- PdSrP (P6_3/mmc): DFT (r2SCAN) (remark: doubtful) resistivity from phonons at 300 K (along c) 796.7 μΩ cm
- Ta2SiP3 (P-4m2): DFT (PBEsol) (remark: doubtful) resistivity from phonons at 300 K (along c) 84.03 μΩ cm, electron-phonon coupling constant λ 0.522
- Ru2Al7 (P-31m): DFT (r2SCAN) resistivity from phonons at 300 K (along c) 17.00 μΩ cm, electrons' mean free path at 300 K 6.889 nm
- Ga2Sr (P6_3/mmc): DFT (PBEsol) resistivity from phonons at 300 K (along c) 72.42 μΩ cm, electron-phonon coupling constant λ 0.226, electrons' mean free path at 300 K 12.64 nm
- Ru3Rh2Ag (P3m1): DFT (r2SCAN) (remark: doubtful) resistivity from phonons at 300 K (along c) 32.85 μΩ cm
- ZrVAl2 (P4/mmm), on the lattice of TiVAl2: DFT (r2SCAN) resistivity from phonons at 300 K (along c) 17.29 μΩ cm, electron-phonon coupling constant λ 0.437, electrons' mean free path at 300 K 7.867 nm
- ZnCuBa2Ge2 (P-6m2): DFT (r2SCAN) (remark: doubtful) resistivity from phonons at 300 K (along c) 1395 μΩ cm, electrons' mean free path at 300 K 7.917 nm
- PtSrAs (I4_1md): DFT (r2SCAN) resistivity from phonons at 300 K (along c) 45.73 μΩ cm, electrons' mean free path at 300 K 5.408 nm
- AuPdCa2P2 (P-6m2): DFT (PBEsol) (remark: doubtful) resistivity from phonons at 300 K (along c) 1355 μΩ cm
- HfS (P6_3/mmc): DFT (r2SCAN) resistivity from phonons at 300 K (along c) 29.56 μΩ cm, electrons' mean free path at 300 K 8.044 nm
- ordered Ta0.5Nb0.5WP2 (P-6m2): DFT (r2SCAN) (remark: doubtful) resistivity from phonons at 300 K (along c) 13.03 μΩ cm
- ZrCaB4 (P6/mmm): DFT (PBEsol) (remark: doubtful: two programs disagree under PBEsol) resistivity from phonons at 300 K (along c) 20.31 μΩ cm
- CuLaSb (P6_3mc), lattice fixed to that of LaPtSb: DFT (PBEsol) resistivity from phonons at 300 K (along c) 88.05 μΩ cm, electrons' mean free path at 300 K 1.807 nm
- VTa4C2N3 (P3m1): DFT (PBEsol) (remark: doubtful) resistivity from phonons at 300 K (along c) 349.0 μΩ cm
- CaLuNi2As2 (P-3m1): DFT (r2SCAN) (remark: doubtful) resistivity from phonons at 300 K (along c) 532.4 μΩ cm